Computed values

[LDA] PtCu3 [P63/mmc], (0001) surface, 4.2 Å film: work function = 5.43 eV
[SevenNet-0 (machine-learned potential)] Zr3Co8In [P3m1, no. 156]: formation energy = -0.26 eV per atom
[mBEEF] Cr4Fe5 [I4/mmm]: density of states within about 0.2 eV of the Fermi level = 0.654 states/eV per atom, spin polarisation near the Fermi level = 17.31 %, largest spin moment on one atom = 2.477 μB
[LDA] CdTiTeO6 [P312, no. 149], O_i^0 defect, supercell of 27 atoms: calculated widest gap near the Fermi level = 1.726 eV, calculated gap between filled and empty levels = 1.726 eV